LiO8 in C2/m by DFT (LDA) => calculated band gap 0.00 eV